formula	space group	case	functional	energy relative to the unstrained cell [meV/atom]	mean in-plane stress, positive in tension [GPa]
Nb3GaN	Cmcm	+1.6% biaxial strain in the (001) plane	MACE-MPA-0 (machine-learned potential)	6.637	4.389